Simulation summary

## Ba2MgS3 (Pnma)
hybrid DFT (HSE06) results
electronic contribution to the dielectric constant: 4.45
refr. index: 2.11
birefringence Δn: 0.002
reflectance R (hν < E_g): 0.127
electronic polarizability α_e: 21.0 Å³ per formula unit

## aluminium antimonide (AlSb) (P42/mnm), T = 300 K
r²SCAN+rVV10 results
heat-carrier mean free path (median): 100 nm
median heat-carrier speed: 2.1 km s⁻¹
median lifetime of heat-carrying phonons: 39 ps

## Ag2MgSnS4 (P-42m)
HSE06 + SOC results
undoped electrical conductivity over relaxation time at 900 K: 0.00042 ×10¹⁸ per Ω m s

## SrZnAs2O7 (P21/c), at 300 K
DFT (r2SCAN) results
frequency at which the normalised accumulated lattice thermal conductivity reaches 50%: 47 cm^-1
frequency at which the normalised accumulated lattice thermal conductivity reaches 90%: 126 cm^-1

## wurtzite-stannite copper cadmium germanium sulfide (Pmn21), free holes
HSE06 + SOC results
peak thermoelectric power factor per relaxation time at room temperature for a thermopower magnitude of 100 μV/K or more: 8.8 ×10¹⁰ W/(m K² s)

## potassium bismuth disulfide (KBiS2) (R-3m)
HSE06 + SOC results
Seebeck coefficient at zero doping and T = 900 K: -519 μV/K

## C4H6ClLiN2 (Pca21)
DFT (r2SCAN) results
remark: signs depend on the cell's orientation
NLO coefficient d32: 0.65 pm/V
NLO coefficient d33: 0.28 pm/V
NLO coefficient d31: 0.27 pm/V

## Y2Cu2O5 (Pna21)
DFT (r2SCAN) results
rms displacement of Y along the a axis at 298 K: 0.074 Å
r.m.s. amplitude of vibration of yttrium parallel to the b axis at 298 K: 0.066 Å
u_rms of Y along c at 298 K: 0.075 Å
rms displacement of Cu along the a axis at 298 K: 0.070 Å
r.m.s. amplitude of vibration of copper parallel to the b axis at 298 K: 0.095 Å
u_rms of Cu along c at 298 K: 0.072 Å

## Ag2Bi2O2SeS (P4mm), holes
HSE06 + SOC results
maximum S²σ/τ at room temperature: 21 ×10¹⁰ W/(m K² s)
maximum S²σ/τ at 600 K: 48 ×10¹⁰ W/(m K² s)
maximum S²σ/τ at 900 K: 65 ×10¹⁰ W/(m K² s)

## MoP (P-6m2), Mo 3d5/2 core level
hybrid DFT (HSE06) results
binding energy with respect to E_F: 226.83 eV

## Ag2HgSiSe2S2 (Fmm2)
DFT (r2SCAN) results
highest electromechanical coupling k² in the thickness-shear mode: 5.0 %
highest transverse thin-film piezoelectric coefficient e_31,f: 0.57 C/m²
max. energy harvesting FoM: 1.9 GPa

## K2AgF4 (Cmce)
PBEsol+U results
electronic contribution to the dielectric constant: 2.54
vibrational part of the static dielectric constant: 3.36
refr. index: 1.59
birefringence Δn: 0.072
reflectance R (hν < E_g): 0.052
electronic polarizability α_e: 10.3 Å³ per formula unit